Simulation summary

We ran band alignment in G0W0 (on r2SCAN's bands) on a Ga11N11HF(010) slab in Pmn2_1, No. 31 and found that its G0W0 ionization potential is 9.09 eV and its electron affinity from one-shot GW is 5.39 eV. When a Mo3Nb2O14(010) slab in Imm2, No. 44 is calculated with band alignment in G0W0 (on r2SCAN's bands) (remark: the crystal distorts in a learned potential), the G0W0 ionization potential is 9.54 eV and the G0W0 electron affinity of the most stable surface is 6.81 eV. When a ZnMgO2(010) slab in Pmc2_1, No. 26 is calculated with band alignment in G0W0 (on r2SCAN's bands), the G0W0 ionization potential is 8.32 eV and the G0W0 electron affinity of the most stable surface is 3.58 eV. When a LuPrO3 perovskite(100) slab (against: Si) is calculated with band alignment in G0W0 (on r2SCAN's bands) (remark: 4f levels left out), the G0W0 ionization potential is 7.14 eV, the electron affinity from one-shot GW is 0.29 eV, the G₀W₀ quasiparticle conduction-band discontinuity at the lowest-energy face with respect to Si is 4.33 eV, the G0W0 hole injection barrier from silicon at the most stable surface is 1.20 eV and the lower of the G0W0 electron and hole injection barriers from silicon is 1.20 eV. When a LuNaP2S6(001) slab in C2, No. 5 is calculated with band alignment in G0W0 (on r2SCAN's bands), the G0W0 ionization potential is 8.02 eV and the G0W0 electron affinity of the most stable surface is 3.70 eV. We ran band alignment in G0W0 (on r2SCAN's bands) on a TaBiLi2O6(0001) slab in R-3, No. 148 and found that its G0W0 ionization potential is 8.25 eV and its G0W0 electron affinity of the most stable surface is 4.39 eV. When the (010) surface of La2GaN3 in C2/c is calculated with band alignment in G0W0 (on r2SCAN's bands) (remark: about 1.5 eV more on a face of like energy), the G0W0 ionization potential is 3.04 eV and the G0W0 electron affinity of the most stable surface is 0.37 eV. When an AlGaCs2Te4(001) slab in C2/c, No. 15 is calculated with band alignment in G0W0 (on r2SCAN's bands), the G0W0 ionization potential is 5.47 eV and the G0W0 electron affinity of the most stable surface is 2.38 eV.